First-principles data

Mg4MnSTe4 [I-4] by DFT (r2SCAN) (remark: doubtful) -> hole effective mass m_h* harmonically averaged over directions 0.611 m0